SnGe2Si2 (C2/m), (100) surface, 10.1 Å film, hydrogen-capped by HSE03 -> theoretical band-gap energy 1.2 eV
ThC, (001) film, about 8 Å thick by HSE12s+SOC -> theoretical band-gap energy 0.0 eV
Mg₃V₂O₈ (#64), S-for-O substitution (site 1 of 3), substituted fraction x = 1/16 by HSE06 -> theoretical largest spacing between adjacent energy levels near the Fermi level 3.514 eV, theoretical E_LUMO − E_HOMO 3.514 eV; vs measured: undoped Mg3V2O8 (Cmce): optical gap 3.85 eV (fundamental absorption boundary, optical absorption)
Ta4WCr (P4/mmm), neutral Cr vacancy, 24-atom cell by HSE06 -> density of states N(E) averaged over approximately EF ± 0.4 eV 0.787 states/eV per atom
Mg₃BN₃ (110) (#123), 8.7 Å slab by HSE06 -> theoretical band-gap energy 1.6 eV
Sr₄IrO₆ (#167), Rh-for-Ir substitution, substituted fraction x = 1/4 by r2SCAN -> net spin magnetization integrated over the cell 4 μ_B, maximum atom-resolved spin moment 0.705 μ_B
MgZn₆O₇ (#160), Al-for-Zn substitution (site 2 of 6), 4.17% Al doping by r2SCAN (remark: doubtful) -> theoretical largest spacing between adjacent energy levels near the Fermi level 1.095 eV
CoNi₂AgAl₄ (#123), neutral Co-site vacancy, relative to the pure elements, supercell of 32 atoms by HSE06 (remark: doubtful: it includes the strain energy of another functional's geometry) -> formation energy E_f 1.1 eV